{"formula": "alpha-Al2O3", "case": "P replacing O (PO), spin-polarized, total moment 0 μB at charge state +3 and 1 μB at charge state +2, not the lowest-energy structure but a metastable one at charge state +2", "xc": "r2SCAN", "remark": "it has rearranged away from the named sites; one charge is never the lowest (negative U)", "mass-weighted lattice relaxation ΔQ between the +3 and +2 charge states [amu^½ Å]": 4.00, "largest atom displacement on changing charge state, +3/+2 [angstrom]": 0.60}
{"formula": "alpha-quartz SiO2", "sg": "P3221, #154", "case": "Si vacancy defect (VSi), spin-polarized, total moment 1 μB at charge state -3 and 0 μB at charge state -4, not the lowest-energy structure but a metastable one at charge state -3", "xc": "DD-r²SCAN", "remark": "an unsure charge correction", "mass-weighted lattice relaxation ΔQ between the -3 and -4 charge states [amu^½ Å]": 2.22, "largest atom displacement on changing charge state, -3/-4 [angstrom]": 0.21}
{"formula": "wurtzite GaN", "case": "vacancy-Si pair (VN–SiGa), spin-polarized, total moment 1 μB at charge state +3 and 0 μB at charge state +2, not the lowest-energy structure but a metastable one at charge state +2", "xc": "DD-r²SCAN", "remark": "one charge is never the lowest (negative U); the pair isn't bound at some charges", "mass-weighted lattice relaxation ΔQ between the +3 and +2 charge states [amu^½ Å]": 3.65, "largest atom displacement on changing charge state, +3/+2 [angstrom]": 0.24}
{"formula": "beta-Si3N4", "sg": "P63/m, #176", "case": "Hf replacing Si (HfSi), net spin moment: 0 μB for charge 0, 1 μB for charge -1", "xc": "HSE06", "mass-weighted lattice relaxation ΔQ between the 0 and -1 charge states [amu^½ Å]": 2.40, "largest atom displacement on changing charge state, 0/-1 [angstrom]": 0.15}
{"formula": "o-HfO2", "sg": "Pca21, #29", "case": "Ta replacing Hf (TaHf), net spin moment: 1 μB for charge 0, 2 μB for charge -1", "xc": "r2SCAN", "mass-weighted lattice relaxation ΔQ between the 0 and -1 charge states [amu^½ Å]": 1.46, "largest atom displacement on changing charge state, 0/-1 [angstrom]": 0.12}
{"formula": "4H-SiC", "sg": "P63mc, #186", "case": "vacancy-Ti pair (VC–TiSi), hk pair with h on the C sublattice and k on the Si sublattice, net magnetic moment 1 μB when the charge is +1 and 0 μB when it is 0", "xc": "DD-r²SCAN", "remark": "the spin is unsure", "mass-weighted lattice relaxation ΔQ between the +1 and 0 charge states [amu^½ Å]": 1.29, "largest atom displacement on changing charge state, +1/0 [angstrom]": 0.11}
{"formula": "InGaZnO4", "sg": "P2/m, #10", "case": "O self-interstitial (O(i)), ordered cations, spin moment of 1 μB in the +1 charge state and 0 μB in the 0 charge state", "xc": "DD-r²SCAN", "mass-weighted lattice relaxation ΔQ between the +1 and 0 charge states [amu^½ Å]": 3.17, "largest atom displacement on changing charge state, +1/0 [angstrom]": 0.13}
{"formula": "diamond cubic Si", "case": "substitutional Zn (ZnSi), net spin moment: 2 μB for charge 0, 1 μB for charge -1", "xc": "DD-r²SCAN", "remark": "the spin is unsure", "mass-weighted lattice relaxation ΔQ between the 0 and -1 charge states [amu^½ Å]": 1.43, "largest atom displacement on changing charge state, 0/-1 [angstrom]": 0.10}